* SnIn<sub>6</sub>Au<sub>2</sub> in P-3m1: LAK (remark: doubtful) mean density of states in a window of roughly ±0.4 eV centred on E<sub>F</sub> 0.296 states/eV per atom
* TaMo3S6Se2 in Pm, -1% biaxial strain in the (001) plane: PBEsol (remark: doubtful) mean density of states in a window of roughly ±0.4 eV centred on E<sub>F</sub> 0.265 states/eV per atom